melt-quenched amorphous Fe-Co-B-Mo (22 at.% Co, 13 at.% B and 10 at.% Mo, balance Fe) | DFT (r2SCAN) (remark: a learned potential made the glass) | density d: 8.04 g cm⁻³
glassy SiAlON (29.3 at.% Si, 12.6 at.% Al, 19.2 at.% O and 38.9 at.% N) | r2SCAN+rVV10 (remark: a learned potential made the glass) | density d: 2.95 g cm⁻³
glassy Hf-Ti-O (cation ratio Hf:Ti = 77:23) | r2SCAN+rVV10 (remark: a learned potential made the glass) | volumetric mass density: 8.390 g cm⁻³ | elastic modulus: 146.527 GPa | average cation coordination number: 6.310 | average bond length: 2.077 angstrom | energy of formation from the elements: -3.638 eV/atom
glassy Se-Ge-Sb (21 at.% Ge and 6 at.% Sb, balance Se) | r2SCAN+rVV10 (remark: a learned potential made the glass) | density d: 4.32 g cm⁻³